Calculated properties

compound & case & method & remark & Fermi level, counted upwards from the conduction band minimum, at which the ion takes two electrons and parts into a neutral O vacancy and a distant ion (charge +1) [eV] \\
\hline
single Cl-for-O substitution in an amorphous InGaZnO$_4$ model obtained by cooling at 270 K ps⁻¹ & O site with Ga–O = 1.84 Å, Zn–O = 2.05, 2.18 Å and In–O = 2.14 Å before defect formation & HISS & a learned potential made the glass; not checked against measurements; one site in one model; includes a lasting rearrangement of the glass & -0.03 \\